Calculated properties

Q: What does GGA-PBEsol give for SeSr6Te5(0 1 0) (C2/m) (film thickness 20.8 Å)?
A: The surface energy per unit area is 0.62 J/m^2.